First-principles data

| Crystal | Symmetry | Functional | Remark | Heat of formation [eV per atom] |
|---|---|---|---|---|
| MgZr6Sn | P-6m2 | PBEsol | - | -0.22 |
| Y8Ni4AlGa3 | I4/mmm | r²SCAN | - | -0.48 |
| SrGeN2 | P21/c | r²SCAN+SOC | doubtful: it includes the strain energy of another functional's geometry | -0.71 |
| SnGe3 | Pmm2 | HSE06 | doubtful: it includes the strain energy of another functional's geometry | 0.06 |
| Sc3Zr3MnSb2 | P-62m | PET-OMat-S (machine-learned potential) | - | -0.54 |
| Y3Ru2Au | P4/mmm | HSE06 | doubtful: it includes the strain energy of another functional's geometry | -0.63 |
| Ca4Ga2Al | R-3m | PBEsol | - | -0.29 |
| NbSn2S6 | R-3 | HSE06+D3(BJ) | doubtful: it includes the strain energy of another functional's geometry | -0.72 |
| SnGeSc4Te8 | C222 | SevenNet-l3i5 (machine-learned potential) | - | -0.84 |
| Pb2TeS | Pmmm | PET-OMat-S (machine-learned potential) | - | -0.45 |
| Be2SeTe | I-42d | SevenNet-l3i5 (machine-learned potential) | - | -0.57 |
| CsRbK2Sr4Bi4 | I4mm | PBEsol | - | -0.69 |
| InAu2Sb | P4/mmm | r²SCAN | - | -0.13 |
| Zr2BN | Cmcm | vdW-DF | doubtful: it includes the strain energy of another functional's geometry | -1.34 |
| Ga8TeSe3S4 | Cm | vdW-DF-C09 | doubtful: it includes the strain energy of another functional's geometry | -0.62 |
| PtCdAg3 | Cm | PET-OMat-S (machine-learned potential) | - | -0.09 |
| Pt7Cu4 | P-1 | PBEsol | - | -0.10 |
| Ta2Nb3Fe | Cm | r²SCAN | - | 0.05 |
| Na6AsBi | P-6m2 | PET-MAD-S 1.6 (machine-learned potential) | - | -0.52 |
| SrIrCuZn | R3m | mBEEF | doubtful: it includes the strain energy of another functional's geometry | -0.22 |
| Cs2AgCoI4Cl2 | C2/m | PBEsol | - | -0.97 |
| Hf4Ta3NbN4 | I4mm | r²SCAN+SOC | - | -1.23 |
| SrMgPd2 | R-3m | LDA | doubtful: it includes the strain energy of another functional's geometry | -0.58 |
| Sr2TaNO3 | Cmcm | HSE06 | - | -2.60 |
| Mg6TeSe5 | C2/m | HSE06 | - | -1.31 |
| Co3RuNi4Si4 | Pm | MACE-MPA-0 (machine-learned potential) | - | -0.48 |
| hexagonal BaFeO3 | - | PBEsol | - | -2.08 |
| Sr2Sc4S5O3 | Amm2 | r²SCAN | - | -2.67 |
| RbLiH2Cl4 | I222 | PBEsol | - | -1.28 |
| MgCdSSe | Pm | HSE06 | - | -1.13 |
| Ti2GaC MAX phase | P63/mmc | r²SCAN | - | -0.89 |
| Ag7Cu3 | P4mm | r²SCAN | - | 0.06 |